DFT results

CuInBr4 [C2/m], +1.2% biaxial strain in the (100) plane
functional: hybrid DFT (HSE06)
remark: doubtful: the differences between the cells may be largely numerical noise or rounding
computed bandgap: 0.96 eV